DFT results

| formula | system | functional | remark | (+4/+3) charge transition level above the VBM of amorphous In$_{2}$O$_{3}$ [eV] |
|---|---|---|---|---|
| an O vacancy with added SH near the interface of amorphous HfO2 on amorphous In2O3 | 0.6 Å into the amorphous In2O3 from interface 1 | r²SCAN | one site in one model; one charge is only metastable; the glass itself may hold the carrier; the passivant doesn't stay bonded at the defect; includes a wider rearrangement of the stack; its depth differs with its charge; the same calculation in HSE06 missed its lab check | -0.06 |